DFT results

beta-NaFeO2-type magnesium silicon nitride ((001) biaxial strain, ε∥ = +1.6%, ε⊥ = 0) was studied in PBEsol+D3, where its calculated electronic band gap equals 3.7 eV. In the lab, unstrained MgSiN2 (Pna21) shows a band gap of 5.6 eV (X-ray emission and absorption). scandium tantalate (space group P-4m2, no. 115) was studied in AM05, where its calculated electronic band gap equals 2.5 eV. Be2LaN2Cl (space group P-6m2) was studied in HSE06@PBE, where its calculated electronic band gap equals 3.1 eV. Within GW (G₀W₀@PBEsol), InGa3TeSe3 (space group P3m1) is found to have a calculated electronic band gap of 0.8 eV. Hg2 N2 Zn1 (space group I4/mmm, no. 139) was studied in PBE, where its calculated electronic band gap equals 0.0 eV. Mo (space group P63/mmc) was studied in LDA, where its calculated electronic band gap equals 0.0 eV. Experiment gives Mo (Im-3m) a band gap of 0 eV (a metal, no gap). Within LAK, Ge1 Pt1 Ru1 Si1 (space group Pmn21, no. 31) is found to have a calculated electronic band gap of 0.0 eV. Within WC, NiV2 (space group Fm-3m) is found to have a calculated electronic band gap of 0.0 eV. Within HSE06@PBE, a 2D sheet of Mg1 O2 Pb1 (+2% in-plane biaxial strain) is found to have a calculated electronic band gap of 2.9 eV. Within r2SCAN, SiGe (space group P-3m1) is found to have a calculated electronic band gap of 0.3 eV. Experiment gives Si0.5Ge0.5 (alloy, amorphous) an optical gap of 1.43 eV (film, hydrogenated a-Si,Ge:H, about 50 at.% Ge, magnetron sputtered, Tauc plot). S7 Se1 Sn1 W3 (space group P3m1, no. 156) was studied in LDA, where its calculated electronic band gap equals 0.0 eV. Re1 S2 Sn1 Te2 (space group P-6m2, no. 187) was studied in LDA, where its calculated electronic band gap equals 0.0 eV. TaNbSe5 (space group Amm2) was studied in r2SCAN, where its calculated electronic band gap equals 0.0 eV. Within PBE, a 2D sheet of As1 Sb1 Se1 Te2 is found to have a calculated electronic band gap of 0.7 eV. S1 Se1 Si1 (space group P3m1, no. 156) ([1-100], [0001] shear strain component = +1.5%) was studied in GW (G₀W₀@PBE), where its calculated electronic band gap equals 1.4 eV. Within r²SCAN+rVV10, VReS2Te2 (space group P-6m2) is found to have a calculated electronic band gap of 0.0 eV. Within LDA, Ni5 Pd3 Si8 (space group Cm, no. 8) (uniaxial ε_[001] = +3%, ε⊥ = 0) is found to have a calculated electronic band gap of 0.0 eV. Within PBE, potassium nitrate-IV (+3% equibiaxial strain in (001)) is found to have a calculated electronic band gap of 3.0 eV. Al2 As1 P1 (space group R3m, no. 160) was studied in HSE06@PBE, where its calculated electronic band gap equals 2.1 eV. wurtzite zinc sulphide (space group P63mc, no. 186) (+1% equibiaxial strain in (0001)) was studied in PBE, where its calculated electronic band gap equals 2.1 eV. When unstrained ZnS (2H, P63mc) is measured, the band gap is 3.91 eV (2 K, gap at Gamma). Within PW91, a 2D sheet of Se5 Sn2 Te3 Zr2 (same cell size and shape as Zr2Ti2Te3Se5) is found to have a calculated electronic band gap of 0.0 eV. Mg2PdZn (space group P4/mmm) was studied in revTPSS, where its calculated electronic band gap equals 0.0 eV. Within PBE+D3, Al1 C1 Ga1 (space group F-43m, no. 216) is found to have a calculated electronic band gap of 0.0 eV. Within LDA (VWN), Ba1 O6 Pb1 Ti2 (space group Fm-3m, no. 225) is found to have a calculated electronic band gap of 1.8 eV. scandium aluminate (space group R32, no. 155) (R3 configuration, 43% heteroatomic pairs) was studied in PBE, where its calculated electronic band gap equals 4.3 eV. Within PBEsol, In4AlAs2Sb3 (space group R3m) is found to have a calculated electronic band gap of 0.0 eV. La1 O7 Sc1 Si2 (space group C2, no. 5) (-3% equibiaxial strain in (001)) was studied in PBE, where its calculated electronic band gap equals 4.7 eV. Within r2SCAN, zinc tetraphosphide (space group P41212, no. 92) is found to have a calculated electronic band gap of 1.2 eV. Within HSE06, iron arsenic sulfide (space group P21/c, no. 14) (remark: doubtful: the k-points may have missed a band edge, or a crossing of bands) is found to have a calculated electronic band gap of 1.5 eV. In the lab, it shows a band gap of 0.78 eV. Within r2SCAN, Nb2 O10 Ta1 V1 (space group Pm, no. 6) (uniaxial strain ∥ [010]: -2%) is found to have a calculated electronic band gap of 1.9 eV. Al1 Ga2 In1 O6 (space group R3, no. 146) (uniaxial strain ∥ [1-100]: -0.5%) was studied in r2SCAN, where its calculated electronic band gap equals 3.4 eV. Within r2SCAN, WPb2 (space group P6222) (on the lattice of WSn2) is found to have a calculated electronic band gap of 0.0 eV.